First-principles data

WSeO6 [P21] was studied in PBEsol, where its ⟨d_NN⟩ (Se site, 6-fold coordination) equals 1.949 Å.
chromium manganese selenide (CrMn2Se3) [No. 12] was studied in PBEsol, where its ⟨d_NN⟩ (Se site, 6-fold coordination) equals 2.573 Å.